* CuNiCrO4 (Imma): r2SCAN+U formation energy from the elements -1.43 eV atom⁻¹
* KAcC₂N₄ (I422): r2SCAN meta-GGA density of states effective mass for electrons 1.4 m0, 300 K effective density of conduction-band states NC 4e+19 cm^-3, spacing of the two lowest CBs 0.84 eV, effective mass (holes) 1.6 m0, mdh* 4.7 m0, effective density of states at the valence band edge at room temperature 2.5e+20 cm^-3
* CaPdSn4 (P21/m): r2SCAN meta-GGA volume-specific absorption cross-section σ_abs/V of a small sphere in H₂O (400–700 nm) 14 μm²/μm³, volume-specific absorption cross-section σ_abs/V of a small sphere in H₂O (700–1350 nm) 3.3 μm²/μm³
* InCu₂Se₂S (Cc): r2SCAN meta-GGA unsigned quadrupole coupling constant (QCC) of S 8.27 MHz, highest-frequency S NQR line 4.41 MHz
* Y₄AlN₃ (yttrium aluminum nitride) (P6₃/mmc): r2SCAN meta-GGA incompressibility 120 GPa
* Bi₃AsS₆ (Cmc2₁): r2SCAN+rVV10 hole effective mass along the b axis 0.82 m0, hole eff. mass (c direction) 1.8 m0, hole mass along the a-axis 3.2 m0
* SrRuB₂O₆ (R3̄): r2SCAN shifted to the HSE06 gap calculated absorption edge offset above Eg 0.08 eV, direct absorption onset at α = 10 μm⁻¹ 3.48 eV, coefficient of direct absorption for 589 nm light 0.00 per μm, photovoltaic efficiency limit of a 0.5 μm film from direct optical transitions 12.8 %
* intermetallic Y₂PtAl (P2₁/m): r2SCAN meta-GGA partial DOS of Y 4d states at EF per eV and Y atom 0.67, partial DOS of Pt 5d states at EF per eV and Pt atom 0.17, partial DOS of Al 3p states at EF per eV and Al atom 0.78
* ZrTi3 (Pmmn): r2SCAN meta-GGA mean Bader charge on zirconium atoms 0.10 e, mean Bader charge on titanium atoms -0.03 e
* intermetallic Ti₃Nb₂Mn (P2₁/m): r2SCAN meta-GGA magnetization 0.040 T, electron spin polarisation at εF 30 %
* intermetallic CaPtSn (Pnma): r2SCAN meta-GGA Pt 5d electron count per atom (filled states) 9.2, DOS-weighted average of E − EF over occupied Pt 5d states -3.30 eV, Sn 5s electron count per atom (filled states) 1.6, DOS-weighted average of E − EF over occupied Sn 5s states -7.68 eV, Sn 5p electron count per atom (filled states) 3.2, DOS-weighted average of E − EF over occupied Sn 5p states -2.95 eV
* Ru₂Zn₆Ge (ruthenium zinc germanide) (C2/m): r2SCAN meta-GGA partial DOS of Ru 4d states at EF per eV and Ru atom 0.89, partial DOS of Zn 3d states at EF per eV and Zn atom 0.010, partial DOS of Ge 4s states at EF per eV and Ge atom 0.052, partial DOS of Ge 4p states at EF per eV and Ge atom 0.25